Relaxed structures from a DFT study of these cases:
- an O vacancy with added 2 H near the interface of amorphous Al2O3 on β-Ga2O3(-201)
- an O vacancy near the interface of amorphous Al2O3 on β-Ga2O3(-201)

They can include metastable forms and reference structures, such as a clean host or a free molecule. Learned potentials proposed many of the starting structures, and made any amorphous part.

A periodic cell (Al48Ga60H2O161, charge +2), relaxed in r2SCAN:
271
Lattice="10.5862 0 0 0.3246 10.5813 0 0 0 25.3893" pbc="T T T"
Ga 5.947 8.707 0.128
Al 0.426 9.825 0.066
Ga 7.72 0.298 0.182
Ga 3.62 6.689 0.215
Ga 9.767 2.025 0.424
Ga 1.678 4.158 0.663
O 3.343 4.863 0.817
O 5.395 6.976 0.783
O 7.609 9.18 0.937
O 8.47 3.284 0.972
O 0.851 2.59 1.099
O 0.331 5.424 1.099
O 4.736 9.979 1.118
O 9.575 0.334 1.192
O 6.071 4.118 1.248
O 8.355 6.09 1.162
O 6.537 1.495 1.268
O 3.786 1.932 1.253
O 2.576 7.703 1.315
O 10.456 8.421 1.302
O 1.823 10.402 1.339
Ga 6.368 5.942 2.044
Ga 4.294 3.81 2.146
Ga 2.043 1.575 2.246
Ga 8.644 8.166 2.157
Ga 3.212 9.284 2.178
Ga 1.024 7.247 2.324
Ga 5.022 0.814 2.443
Ga 7.199 2.919 2.517
Ga 9.344 5.12 2.569
Ga 10.837 10.138 2.687
O 2.644 3.284 3.079
O 7.099 7.416 3.101
O 4.891 5.358 3.185
O 3.288 0.407 3.325
O 7.675 4.622 3.35
O 9.871 6.789 3.302
O 5.441 2.556 3.366
O 2.033 6.053 3.445
O 4.268 8.211 3.433
O 1.456 8.851 3.447
O 0.606 1.106 3.515
O 8.334 1.787 3.517
O 10.456 3.936 3.485
O 9.235 9.478 3.469
O 6.44 10.276 3.504
Ga 3.739 6.536 4.009
Ga 5.969 8.562 4.037
Ga 1.584 4.391 4.091
Ga 7.769 0.143 4.154
Ga 9.983 2.292 4.174
Ga 3.18 0.529 5.191
Ga 5.355 2.658 5.239
Ga 7.549 4.773 5.23
Ga 9.739 6.917 5.187
Ga 1.369 8.971 5.299
O 4.888 0.96 5.726
O 7.075 3.075 5.725
O 9.265 5.212 5.703
O 0.847 7.287 5.76
O 3.063 9.436 5.766
O 4.195 3.863 5.942
O 1.457 4.495 5.938
O 6.396 5.978 5.933
O 3.643 6.624 5.896
O 5.852 8.722 5.909
O 7.68 0.29 5.992
O 2.045 1.736 5.967
O 9.854 2.412 6.003
O 8.583 8.087 5.958
O 10.774 10.191 5.987
Ga 0.493 1.151 7.003
Ga 8.092 2.04 7.032
Ga 2.662 3.266 6.991
Ga 10.273 4.16 7.009
Ga 4.84 5.396 6.953
Ga 1.887 6.25 6.993
Ga 7.038 7.504 6.973
Ga 4.088 8.366 6.975
Ga 9.219 9.614 7.003
Ga 6.247 10.496 6.992
O 9.309 0.793 8.013
O 6.534 1.462 8.007
O 0.905 2.911 8.003
O 8.712 3.592 8.009
O 3.09 5.028 7.994
O 0.331 5.675 8.011
O 5.276 7.131 7.983
O 2.518 7.794 7.979
O 7.455 9.249 7.998
O 4.71 9.902 7.993
O 1.536 0.074 8.219
O 3.716 2.199 8.206
O 5.887 4.328 8.198
O 8.08 6.433 8.209
O 10.264 8.536 8.221
Ga 3.232 0.517 8.773
Ga 5.392 2.66 8.799
Ga 7.563 4.778 8.814
Ga 9.767 6.865 8.808
Ga 1.373 8.976 8.791
Ga 9.207 0.908 9.874
Ga 0.796 3.041 9.869
Ga 2.986 5.15 9.869
Ga 5.181 7.251 9.856
Ga 7.358 9.363 9.865
O 0.317 1.353 10.421
O 2.499 3.465 10.41
O 4.683 5.581 10.435
O 6.873 7.682 10.43
O 9.05 9.805 10.428
O 3.127 0.64 10.631
O 8.049 2.113 10.635
O 10.221 4.239 10.631
O 4.012 8.439 10.615
O 1.264 9.093 10.648
O 6.196 10.572 10.613
O 5.301 2.776 10.658
O 7.476 4.894 10.677
O 1.831 6.34 10.659
O 9.67 6.988 10.671
Ga 1.367 0.276 11.641
Ga 6.492 1.528 11.638
Ga 4.65 9.981 11.616
Ga 3.54 2.41 11.665
Ga 8.676 3.657 11.657
Ga 5.706 4.527 11.713
Ga 0.27 5.76 11.683
Ga 7.901 6.626 11.72
Ga 2.467 7.867 11.66
Ga 10.097 8.731 11.675
O 10.723 10.277 12.646
O 4.746 1.168 12.707
O 2 1.803 12.655
O 6.941 3.292 12.737
O 4.141 3.95 12.676
O 6.336 6.06 12.715
O 8.54 8.167 12.676
O 2.901 9.61 12.677
O 7.525 0.452 12.848
O 9.72 2.587 12.846
O 9.127 5.401 12.783
O 0.702 7.524 12.781
O 5.679 8.915 12.842
O 1.308 4.679 12.858
O 3.47 6.84 12.946
Ga 9.231 0.902 13.33
Ga 0.834 3.001 13.391
Ga 7.37 9.348 13.393
Ga 2.979 5.146 13.457
Ga 5.167 7.265 13.458
Al 2.836 9.724 14.443
Al 4.691 1.215 14.496
Al 6.898 3.37 14.527
Al 9.159 5.465 14.603
Al 0.598 7.617 14.588
O 6.316 1.745 15.009
O 4.494 10.167 14.987
O 8.551 3.843 15.112
O 0.209 5.953 15.124
O 1.332 0.231 15.161
O 9.112 0.969 15.183
O 0.758 2.907 15.227
O 5.678 4.513 15.21
O 2.206 8.218 15.151
O 7.28 9.486 15.247
O 3.553 2.308 15.342
O 2.899 5.045 15.272
O 8.036 6.656 15.321
O 5.352 7.363 15.308
O 10.025 8.728 15.39
Al 6.447 6.054 15.911
Al 7.377 0.638 16.032
Al 1.901 1.718 15.99
Al 4.081 3.892 16.087
Al 9.671 2.702 16.219
Al 5.604 9.028 16.162
Al 10.547 10.325 16.153
Al 1.374 5.133 16.435
Al 8.498 8.258 16.404
Al 2.391 8.278 16.945
O 0.132 1.346 17.132
O 7.967 2.158 17.125
O 5.774 0.099 17.184
O 10.485 4.151 17.194
O 8.773 10.145 17.207
O 1.541 6.76 17.35
O 6.771 8.042 17.325
O 3.997 9.041 17.266
O 2.647 4.133 17.428
O 6.939 5.21 17.385
O 1.089 9.42 17.449
O 2.665 1.031 17.536
O 5.096 3.486 17.672
O 9.325 7.158 17.698
Al 4.147 0.131 17.924
Al 6.963 3.38 18.082
Al 1.149 0.399 18.235
Al 8.213 5.914 18.347
Al 7.628 0.492 18.628
Al 3.802 4.077 18.719
Al 0.337 7.41 18.654
Al 10.223 4.096 18.919
O 8.464 4.223 18.994
Al 6.611 8.235 19.087
O 6.598 1.917 19.231
O 10.705 5.742 19.555
O 2.094 7.888 19.646
O 4.362 0.422 19.691
O 4.161 5.51 19.689
O 7.456 6.771 19.706
O 4.915 8.3 19.71
O 7.569 9.604 19.668
O 1.093 0.178 19.914
O 8.981 0.942 19.869
O 0.46 2.888 19.912
O 10.27 8.598 19.881
O 3.486 2.932 20.043
Al 3.6 7.133 20.117
Al 5.187 2.052 20.337
H 8.412 1.545 20.381
Al 1.214 9.073 20.827
Al 4.395 9.672 20.791
Al 10.602 1.276 20.912
Al 1.943 3.101 20.863
Al 8.984 9.441 20.886
O 5.83 3.687 21.075
Al 0.296 5.828 21.298
Al 4.984 5.248 21.383
Al 7.921 6.423 21.37
O 1.625 4.671 21.729
O 9.189 5.177 21.781
O 4.059 6.826 21.816
O 2.887 9.442 21.766
O 10.558 10.226 21.819
O 8.61 7.94 21.922
O 5.379 1.449 22.033
O 1.538 1.836 21.989
O 0.844 7.346 21.992
O 6.373 6.181 22.113
O 5.538 9.27 22.063
O 9.42 2.13 22.222
O 8.122 10.479 22.279
Al 6.135 0.019 22.747
Al 8.806 3.68 22.77
O 4.228 4.348 22.814
Al 5.452 7.615 22.843
Al 5.589 3.094 22.85
Al 9.29 0.473 23.182
Al 2.611 4.777 23.239
O 7.244 3.592 23.599
Al 3.096 9.427 23.565
Al 1.687 1.71 23.725
Al 0.953 7.384 23.729
Al 8.605 8.185 23.69
O 6.89 7.939 23.996
O 3.017 0.563 24.123
H 0.208 3.954 24.067
O 1.832 3.462 24.197
O 9.836 4.172 24.223
O 2.179 6.179 24.219
O 9.848 6.938 24.221
O 4.248 8.169 24.185
O 0.169 0.993 24.337
O 1.539 8.941 24.275
O 9.539 9.559 24.284
O 5.261 2.462 24.502
O 6.094 10.485 24.475
Al 4.455 0.996 25.188
Al 6.771 3.008 25.338
Al 9.562 5.631 25.341

A periodic cell (Al48Ga60H2O161, charge +2), relaxed in r2SCAN:
271
Lattice="10.5862 0 0 0.3246 10.5813 0 0 0 25.3893" pbc="T T T"
Al 6.763 2.961 0.098
Ga 5.969 8.73 0.134
Al 0.448 9.854 0.082
Ga 7.769 0.336 0.23
Ga 3.646 6.69 0.239
Ga 9.795 2.18 0.35
Ga 1.654 4.216 0.497
O 3.325 4.891 0.84
O 5.422 6.987 0.781
O 7.628 9.208 0.942
O 9.593 0.434 1.143
O 0.872 2.665 1.075
O 8.414 3.273 1.061
O 0.386 5.515 1.118
O 4.734 9.992 1.111
O 3.804 1.954 1.233
O 8.383 6.109 1.17
O 6.521 1.489 1.31
O 6.036 4.133 1.278
O 2.582 7.731 1.295
O 10.464 8.476 1.305
O 1.825 10.444 1.313
Ga 6.361 5.955 2.075
Ga 2.038 1.627 2.223
Ga 4.26 3.838 2.164
Ga 8.648 8.17 2.162
Ga 3.198 9.309 2.182
Ga 1.026 7.239 2.288
Ga 5.008 0.827 2.455
Ga 7.189 2.934 2.61
Ga 9.33 5.146 2.584
Ga 10.826 10.171 2.663
O 2.67 3.268 3.135
O 7.094 7.437 3.104
O 4.878 5.382 3.199
O 3.277 0.424 3.312
O 9.865 6.82 3.303
O 5.434 2.568 3.39
O 7.657 4.657 3.375
O 4.263 8.227 3.428
O 1.459 8.879 3.421
O 9.233 9.511 3.448
O 0.606 1.134 3.488
O 10.448 3.955 3.477
O 2.029 6.076 3.452
O 6.431 10.287 3.511
O 8.331 1.792 3.556
Ga 3.727 6.56 4.022
Ga 5.959 8.576 4.043
Ga 1.582 4.406 4.077
Ga 7.761 0.145 4.169
Ga 9.989 2.308 4.176
Ga 3.171 0.543 5.181
Ga 9.738 6.933 5.19
Ga 5.345 2.668 5.261
Ga 7.544 4.792 5.26
Ga 1.364 8.988 5.276
O 4.877 0.967 5.729
O 7.071 3.087 5.731
O 9.266 5.226 5.703
O 0.845 7.307 5.755
O 3.057 9.448 5.757
O 1.452 4.507 5.931
O 6.384 5.995 5.941
O 3.635 6.64 5.904
O 5.843 8.732 5.913
O 7.67 0.295 6.002
O 2.037 1.746 5.964
O 9.854 2.424 6.004
O 4.189 3.879 5.952
O 8.573 8.101 5.951
O 10.767 10.203 5.976
Ga 0.489 1.158 7
Ga 8.089 2.047 7.036
Ga 2.654 3.277 6.989
Ga 10.274 4.168 7.008
Ga 4.831 5.409 6.965
Ga 1.881 6.262 6.99
Ga 7.03 7.517 6.979
Ga 4.077 8.378 6.977
Ga 9.215 9.621 7.003
Ga 6.238 10.503 6.998
O 9.306 0.799 8.012
O 6.527 1.471 8.006
O 0.903 2.919 8.003
O 8.709 3.602 8.004
O 3.082 5.037 7.996
O 0.328 5.685 8.005
O 5.268 7.139 7.987
O 2.512 7.803 7.978
O 7.448 9.252 8
O 4.702 9.91 7.994
O 1.531 0.081 8.214
O 3.711 2.206 8.203
O 5.884 4.333 8.2
O 8.076 6.437 8.203
O 10.257 8.541 8.215
Ga 3.225 0.526 8.772
Ga 5.386 2.666 8.801
Ga 7.56 4.783 8.816
Ga 9.761 6.87 8.805
Ga 1.365 8.983 8.786
Ga 9.203 0.903 9.875
Ga 0.796 3.036 9.869
Ga 2.985 5.142 9.871
Ga 5.179 7.244 9.859
Ga 7.354 9.355 9.868
O 0.316 1.347 10.417
O 2.499 3.456 10.412
O 4.681 5.573 10.435
O 6.873 7.672 10.427
O 9.048 9.798 10.422
O 3.126 0.636 10.629
O 8.044 2.108 10.631
O 10.218 4.232 10.628
O 4.009 8.433 10.61
O 1.257 9.087 10.64
O 6.193 10.566 10.609
O 5.299 2.769 10.659
O 7.475 4.887 10.677
O 1.827 6.331 10.654
O 9.667 6.98 10.666
Ga 1.361 0.268 11.636
Ga 6.49 1.518 11.638
Ga 2.464 7.858 11.65
Ga 4.648 9.972 11.614
Ga 3.54 2.398 11.67
Ga 8.675 3.647 11.656
Ga 5.705 4.516 11.714
Ga 0.267 5.751 11.68
Ga 7.899 6.615 11.719
Ga 10.093 8.723 11.671
O 10.717 10.27 12.642
O 4.75 1.156 12.71
O 1.999 1.789 12.654
O 6.94 3.279 12.737
O 4.141 3.939 12.675
O 6.336 6.047 12.715
O 8.541 8.155 12.671
O 2.892 9.595 12.658
O 7.525 0.441 12.841
O 9.719 2.575 12.843
O 9.125 5.386 12.782
O 0.696 7.509 12.77
O 5.684 8.898 12.828
O 1.307 4.667 12.853
O 3.47 6.828 12.938
Ga 9.227 0.892 13.339
Ga 0.833 2.989 13.386
Ga 7.373 9.338 13.389
Ga 2.978 5.135 13.452
Ga 5.167 7.253 13.454
Al 2.824 9.697 14.422
Al 4.7 1.181 14.505
Al 6.902 3.346 14.526
Al 9.159 5.439 14.603
Al 0.587 7.592 14.575
O 4.48 10.126 14.948
O 6.327 1.727 15.021
O 8.552 3.818 15.116
O 0.21 5.928 15.117
O 2.2 8.185 15.123
O 1.323 0.194 15.152
O 9.109 0.962 15.188
O 0.765 2.876 15.222
O 5.684 4.49 15.217
O 7.292 9.456 15.239
O 3.557 2.279 15.339
O 2.901 5.013 15.264
O 8.039 6.628 15.323
O 5.353 7.339 15.304
O 10.017 8.705 15.376
Al 6.45 6.032 15.912
Al 1.903 1.679 15.976
Al 7.343 0.604 16.085
Al 4.089 3.86 16.082
Al 5.596 9.012 16.14
Al 10.522 10.301 16.147
Al 9.681 2.667 16.212
Al 1.384 5.102 16.424
Al 8.493 8.243 16.39
Al 2.4 8.234 16.908
O 5.709 0.073 17.081
O 0.152 1.301 17.129
O 8.02 2.143 17.165
O 10.5 4.121 17.182
O 3.986 9 17.248
O 8.787 10.142 17.208
O 1.554 6.726 17.332
O 6.789 8.033 17.313
O 2.676 4.121 17.43
O 6.939 5.2 17.398
O 1.077 9.348 17.438
O 2.671 0.99 17.511
O 5.122 3.442 17.675
O 9.332 7.153 17.701
Al 4.148 0.094 17.902
Al 6.992 3.372 18.093
Al 1.173 0.32 18.2
Al 8.209 5.923 18.353
Al 0.361 7.402 18.623
Al 7.864 0.589 18.733
Al 3.837 4.056 18.713
Al 10.24 4.085 18.904
O 8.485 4.244 19.01
Al 6.671 8.294 19.065
O 6.668 1.916 19.238
O 10.75 5.723 19.537
O 7.616 9.648 19.649
O 4.402 0.417 19.663
O 4.248 5.491 19.667
O 7.466 6.8 19.717
O 2.162 7.815 19.652
O 4.969 8.327 19.671
O 1.281 0.066 19.879
O 9.182 0.731 19.901
O 0.486 2.844 19.859
O 10.35 8.552 19.903
O 3.509 2.922 20.047
Al 3.701 7.125 20.068
Al 5.226 2.013 20.291
Al 0.138 1.142 20.742
Al 1.946 3.1 20.83
Al 1.307 8.99 20.838
Al 9.085 9.576 20.796
Al 4.454 9.672 20.782
O 5.853 3.652 21.074
Al 0.39 5.874 21.265
Al 5.062 5.245 21.352
Al 8.006 6.522 21.36
H 8.566 2.04 21.5
O 1.678 4.676 21.694
O 9.284 5.286 21.815
O 4.204 6.835 21.766
O 2.963 9.415 21.777
O 1.479 1.844 21.948
O 8.653 8.043 21.916
O 10.665 10.251 21.851
O 5.369 1.419 22.012
O 0.931 7.371 22.006
O 5.628 9.255 22.03
O 9.21 2.262 22.206
O 6.497 6.118 22.188
O 8.177 10.569 22.285
Al 6.182 0.015 22.745
Al 5.511 3.05 22.8
O 4.285 4.391 22.803
Al 5.508 7.63 22.848
Al 8.961 3.902 22.914
Al 9.352 0.427 23.188
Al 2.642 4.764 23.217
H 6.904 4.874 23.326
O 7.2 3.935 23.524
Al 3.126 9.43 23.572
Al 1.706 1.733 23.686
Al 0.99 7.389 23.748
Al 8.648 8.207 23.689
O 6.934 7.941 24.005
O 3.031 0.576 24.098
O 2.05 3.405 24.174
O 2.205 6.161 24.21
O 9.883 6.964 24.222
O 4.28 8.166 24.169
O 0.144 1.09 24.273
O 1.559 8.963 24.281
O 9.562 9.585 24.306
O 9.809 4.154 24.395
O 5.379 2.448 24.47
O 6.083 10.474 24.458
Al 4.465 0.989 25.185
Al 9.61 5.64 25.348

A periodic cell (Al48Ga60H2O161, charge +2), relaxed in r2SCAN:
271
Lattice="10.5862 0 0 0.3246 10.5813 0 0 0 25.3893" pbc="T T T"
Ga 6.01 8.74 0.134
Al 0.476 9.805 0.09
Ga 3.667 6.692 0.219
Ga 7.827 0.349 0.276
Ga 9.857 2.033 0.331
Ga 1.657 4.21 0.481
H 8.631 3.876 0.576
O 3.349 4.868 0.824
O 5.444 7.005 0.789
O 7.638 9.243 0.984
O 0.916 2.632 1.058
O 0.422 5.542 1.107
O 4.751 9.994 1.089
O 9.643 0.358 1.202
O 6.586 1.632 1.18
O 6.121 4.16 1.234
O 8.402 6.189 1.211
O 3.815 1.918 1.271
O 2.61 7.709 1.304
O 10.484 8.426 1.305
O 1.855 10.411 1.325
O 8.812 3.431 1.43
Ga 6.394 6.003 2.093
Ga 2.044 1.613 2.243
Ga 4.243 3.863 2.202
Ga 8.672 8.154 2.174
Ga 3.213 9.288 2.186
Ga 1.052 7.202 2.293
Ga 4.99 0.847 2.455
Ga 7.178 2.978 2.556
Ga 9.366 5.101 2.603
Ga 10.862 10.135 2.702
O 7.109 7.469 3.132
O 2.688 3.257 3.162
O 4.901 5.391 3.182
O 3.284 0.405 3.326
O 9.895 6.792 3.32
O 5.444 2.586 3.358
O 7.638 4.695 3.381
O 4.29 8.233 3.428
O 1.481 8.848 3.439
O 0.614 1.125 3.499
O 8.325 1.814 3.516
O 10.497 3.96 3.547
O 2.071 6.058 3.461
O 9.249 9.498 3.468
O 6.452 10.327 3.47
Ga 3.756 6.57 4.033
Ga 5.976 8.618 4.046
Ga 1.619 4.402 4.12
Ga 7.784 0.164 4.154
Ga 9.991 2.306 4.172
Ga 3.178 0.542 5.195
Ga 9.751 6.922 5.198
Ga 5.357 2.674 5.251
Ga 7.547 4.799 5.263
Ga 1.38 8.972 5.296
O 4.894 0.97 5.708
O 7.081 3.087 5.718
O 9.268 5.222 5.72
O 0.859 7.292 5.767
O 3.072 9.443 5.762
O 4.199 3.882 5.941
O 6.388 6.003 5.944
O 3.654 6.645 5.909
O 5.861 8.752 5.91
O 7.684 0.298 5.986
O 2.046 1.75 5.967
O 9.856 2.414 6.002
O 1.472 4.511 5.964
O 8.589 8.095 5.957
O 10.783 10.197 5.976
Ga 0.496 1.157 7.003
Ga 8.1 2.048 7.03
Ga 2.666 3.276 7.001
Ga 10.28 4.166 7.018
Ga 4.842 5.412 6.97
Ga 1.89 6.258 7.011
Ga 7.043 7.521 6.981
Ga 4.089 8.38 6.987
Ga 9.226 9.62 7
Ga 6.25 10.507 6.993
O 9.313 0.795 8.009
O 6.536 1.473 7.995
O 0.908 2.914 8.006
O 8.715 3.597 8.006
O 3.102 5.038 8.003
O 0.335 5.681 8.02
O 5.281 7.148 7.989
O 2.522 7.804 7.984
O 7.459 9.258 7.996
O 4.712 9.919 7.988
O 1.542 0.079 8.211
O 3.726 2.204 8.198
O 5.896 4.332 8.195
O 8.084 6.438 8.205
O 10.269 8.54 8.213
Ga 3.234 0.527 8.777
Ga 5.399 2.666 8.802
Ga 7.57 4.783 8.817
Ga 9.768 6.873 8.81
Ga 1.372 8.984 8.792
Ga 9.208 0.905 9.875
Ga 0.8 3.038 9.874
Ga 2.993 5.145 9.881
Ga 5.186 7.251 9.864
Ga 7.36 9.36 9.867
O 0.322 1.347 10.413
O 2.507 3.456 10.406
O 4.692 5.576 10.432
O 6.882 7.677 10.424
O 9.055 9.8 10.418
O 3.13 0.639 10.63
O 8.048 2.111 10.625
O 10.222 4.236 10.627
O 4.012 8.439 10.607
O 1.261 9.09 10.643
O 6.195 10.572 10.602
O 5.305 2.772 10.656
O 7.48 4.89 10.676
O 1.833 6.337 10.653
O 9.672 6.984 10.668
Ga 1.365 0.271 11.641
Ga 6.494 1.522 11.637
Ga 4.653 9.977 11.616
Ga 3.544 2.401 11.671
Ga 8.679 3.651 11.656
Ga 5.711 4.521 11.714
Ga 0.271 5.757 11.681
Ga 7.904 6.619 11.72
Ga 2.468 7.863 11.653
Ga 10.097 8.727 11.674
O 2.001 1.796 12.649
O 10.719 10.274 12.64
O 4.753 1.159 12.707
O 6.943 3.281 12.733
O 4.144 3.945 12.668
O 6.34 6.053 12.712
O 8.544 8.159 12.67
O 2.895 9.598 12.66
O 7.529 0.442 12.834
O 9.724 2.577 12.837
O 1.314 4.67 12.845
O 9.127 5.389 12.778
O 0.7 7.513 12.771
O 5.69 8.901 12.823
O 3.476 6.832 12.934
Ga 9.229 0.895 13.338
Ga 0.835 2.995 13.384
Ga 7.377 9.341 13.391
Ga 2.982 5.14 13.451
Ga 5.171 7.259 13.453
Al 2.823 9.697 14.426
Al 4.701 1.183 14.504
Al 6.9 3.349 14.524
Al 9.155 5.443 14.6
Al 0.587 7.594 14.578
O 4.481 10.128 14.945
O 6.327 1.729 15.014
O 1.323 0.206 15.137
O 8.552 3.821 15.108
O 0.207 5.928 15.109
O 2.2 8.186 15.128
O 9.108 0.965 15.184
O 0.766 2.891 15.219
O 5.682 4.495 15.208
O 7.291 9.461 15.237
O 3.558 2.286 15.327
O 2.901 5.019 15.261
O 8.034 6.634 15.312
O 5.351 7.343 15.302
O 10.012 8.709 15.369
Al 6.448 6.036 15.906
Al 1.904 1.688 15.964
Al 7.341 0.61 16.085
Al 4.088 3.865 16.079
Al 5.593 9.016 16.141
Al 10.521 10.304 16.142
Al 9.675 2.67 16.208
Al 1.376 5.097 16.419
Al 8.49 8.246 16.388
Al 2.392 8.232 16.92
O 5.705 0.08 17.074
O 0.148 1.31 17.119
O 8.014 2.148 17.154
O 10.49 4.123 17.18
O 3.982 9.004 17.249
O 8.783 10.148 17.209
O 1.536 6.72 17.328
O 6.785 8.041 17.31
O 2.667 4.121 17.423
O 6.938 5.205 17.388
O 1.077 9.364 17.413
O 2.673 0.999 17.497
O 5.115 3.456 17.667
O 9.329 7.147 17.686
Al 4.146 0.101 17.897
Al 6.984 3.376 18.086
Al 1.177 0.327 18.179
Al 8.211 5.918 18.349
Al 0.345 7.378 18.627
Al 7.852 0.594 18.734
Al 3.83 4.072 18.708
Al 10.217 4.068 18.899
O 8.466 4.231 18.999
Al 6.667 8.288 19.065
O 6.655 1.918 19.221
O 10.69 5.712 19.553
O 2.147 7.823 19.608
O 4.391 0.425 19.657
O 4.233 5.509 19.655
O 7.478 6.803 19.702
O 4.966 8.329 19.682
O 7.6 9.655 19.653
O 0.475 2.827 19.844
O 1.273 0.06 19.855
O 9.164 0.738 19.916
O 10.337 8.563 19.876
O 3.498 2.929 20.032
Al 3.677 7.135 20.066
Al 5.224 2.031 20.282
Al 0.141 1.134 20.718
Al 1.935 3.097 20.813
Al 1.295 8.981 20.798
Al 9.078 9.574 20.782
Al 4.442 9.681 20.773
O 5.843 3.677 21.053
Al 5.048 5.271 21.35
Al 0.295 5.815 21.291
Al 7.967 6.513 21.365
H 8.577 2.06 21.585
O 1.622 4.655 21.681
O 2.935 9.397 21.745
O 4.135 6.854 21.769
O 10.665 10.241 21.837
O 1.492 1.822 21.921
O 9.188 5.246 21.87
O 8.648 8.045 21.884
O 5.382 1.429 21.991
O 0.904 7.328 21.962
O 6.438 6.192 22.129
O 5.581 9.286 22.062
O 9.203 2.279 22.306
O 8.186 10.555 22.323
Al 6.178 0.036 22.738
O 4.235 4.401 22.75
Al 5.483 3.074 22.78
Al 5.493 7.628 22.829
Al 8.697 3.905 23.04
Al 9.392 0.452 23.173
Al 2.607 4.76 23.182
Al 3.108 9.385 23.532
Al 8.635 8.282 23.638
Al 1.732 1.715 23.652
O 7.054 3.554 23.678
Al 1.001 7.376 23.693
O 6.933 7.995 23.993
O 3.003 0.505 24.077
O 1.97 3.413 24.144
O 2.19 6.145 24.204
O 9.894 7.069 24.191
O 4.274 8.151 24.172
O 0.227 1 24.269
O 1.553 8.928 24.262
O 9.522 9.649 24.343
O 4.965 2.448 24.415
O 9.534 4.303 24.513
O 6.163 10.562 24.481
Al 4.378 0.916 25.177
Al 6.353 3.004 25.289
Al 9.636 5.831 25.371
